Calculated properties

Calculations on CsMgBeI5 (P1) with r2SCAN yield a cell volume per atom of 42.8 Å³ per atom.